- perovskite-type SrCeO3, stress-free, space group Pnma, pseudocubic axes a ≤ b ≤ c, single domain at 0 K and fixed strain: PBEsol static relative permittivity along the a axis 34.0, static ε_r along b 22.6, static ε_r along c 22.6
- an isolated pair of neutral Mo and Ir atoms, lowest electronic state found, spin-unrestricted: scalar-relativistic r2SCAN (remark: spin-contaminated, so the true ground state's may differ) number of unpaired electrons (n_α − n_β) at r = 0.35 Å 1, number of unpaired electrons (n_α − n_β) at r = 0.4 Å 1
- Mg adatom on free-standing 1H-WSe2 monolayer with a W monovacancy: r2SCAN+rVV10 (remark: this method missed its lab check) depth of the deepest binding site below the free-atom energy (positive if bound) 4.99 eV, energy change on moving one Mg atom from the bulk to its most stable site -3.17 eV, energy relative to an adatom on the pristine sheet at its deepest site -4.72 eV
- product complex of the gas-phase ligand exchange Cu(acac)2 + Zn(C2H5)2 → Cu(C2H5)(acac) + Zn(C2H5)(acac), doublet; acac: acetylacetonate: PBE0-D3(BJ)//ωB97X-D3(BJ) (remark: not checked against measurements) relative enthalpy at 298 K (vs. separated reactants) -57.9 kJ mol⁻¹
- abstraction reaction Ga(C2H5)3 + OH → Ga(CH3CH)(C2H5)2 + H2O in the gas phase: ωB97X-D3(BJ) d(C-H) for the reacting bond of reactant 1 1.11 Å, Mayer bond index for the C-H bond that reacts in the first reactant 0.92, q_Hirshfeld(Ga) in the first reactant 0.50 e, Hirshfeld atomic charge of the carbon at the reaction centre in the first reactant -0.23 e
- Al2O3 on cation-terminated In0.5Ga0.5As(001), In atom (bonded to 3 O at 2.08 to 2.29 Å and 2 As at 2.64 to 2.76 Å; 0.3 Å into the In0.5Ga0.5As from the interface) in a stack: r2SCAN ΔSCF on HSE06 geometries (remark: atoms' shifts narrowly missed their lab check; one small model of the interface; the alloy is an ordered stand-in) In 3d XPS peak shift toward higher binding energy from the average position inside the In0.5Ga0.5As 0.00 eV
- adsorbate-free Ru(0001), surface Ru atom (bonded to 9 Ru, and to Cl of the adsorbate; level with the adsorbate-free surface's top heavy atom; one of 2 alike) beside intact adsorbed Si2Cl6, coverage 0.99 per nm²: PBEsol ΔSCF on r2SCAN+rVV10 geometries (remark: its lab check passed, but had no case like this; at best metastable, as a reacted form is lower) Ru 3d5/2 BE (vs. E_F, one-point calibration to experiment) 279.73 eV, ΔE_B(Ru 3d5/2) relative to the substrate line -0.26 eV
- vapor-phase ligand metathesis of WCl5 with SiH2I2 giving WCl4I and SiH2ClI: ωB97X-D3(BJ) activation entropy at 298 K and 1 bar relative to the separated reactants on the doublet surface -184.7 J/(mol K), vibrational zero-point component of Δ‡H on the doublet PES referenced to the separated reactants 3.5 kJ mol⁻¹